Simulation summary

Q: What does PET-OMAD-S (machine-learned potential) give for Ti4ZnSnN2 in P-6m2 (+1% (0001) biaxial strain)?
A: The atomic volume is 13.5 Å³/atom.

Task: estimate the PBE+U result for Gd2NiCu4B4 in C2/m.
Answer: atomic volume 12.9 Å³/atom

Q: What does DFT (PBEsol) give for MnCoSb4 in P2/m?
A: The atomic volume is 20.3 Å³/atom.

Task: estimate the r2SCAN meta-GGA result for SiCO4 in P21 (+0.8% (010) biaxial strain).
Answer: atomic volume 10.8 Å³/atom

Q: What does MACE-MPA-0 (machine-learned potential) give for PtCuAl2 in P2/m?
A: The atomic volume is 14.3 Å³/atom.

Task: estimate the rev-vdW-DF2 result for Ge2InSbTe5 in P3m1 (uniaxial [1-100] strain of -1.6%).
Answer: atomic volume 31.0 Å³/atom

Task: estimate the DFT (PBEsol) result for InAlO3 in R3.
Answer: atomic volume 10.9 Å³/atom

Q: What does PET-OMat-S (machine-learned potential) give for ordered Hf0.5Ti0.5S2 in I-4m2 (+1% (100) biaxial strain)?
A: The atomic volume is 22.7 Å³/atom.